Computed values

Q: What does r2SCAN meta-GGA give for InPd₂Sr₂ (space group C2/c, monoclinic)?
A: The resistivity temperature coefficient α at 300 K is 0.34 % per K, the specific electrical resistance at 77 K is 5.6 micro-ohm cm, the electrical resistivity ρ at 300 K of a 8 nm wire oriented along the most favourable of the three axes is 50 micro-ohm cm, the current-weighted average electron MFP ⟨ℓ⟩ at 300 K is 15 nm, the Drude relaxation time at 300 K is 27 fs and the carrier thermal conductivity at 300 K according to the Wiedemann–Franz law is 27 W m-1 K-1.

Task: estimate the r2SCAN meta-GGA result for B₃FeMn (space group Cmcm, orthorhombic).
Answer: one-dimensional rms displacement of Mn atoms at 298 K 0.059 Å, one-dimensional rms displacement of Fe atoms at 298 K 0.057 Å and one-dimensional rms displacement of B atoms at 298 K 0.062 Å

Task: estimate the r2SCAN and r2SCAN+rVV10 result for ordered InAs₀.₅P₀.₅ (space group I-42d, tetragonal).
Answer: static relative permittivity 13.9

Task: estimate the r2SCAN meta-GGA result for CdCuF₄ (space group I4/mcm, tetragonal).
Answer: energy above the convex hull 0.0 meV per atom, cohesive energy (E_coh) 3.59 eV per atom and D_calc 5.73 g/cm3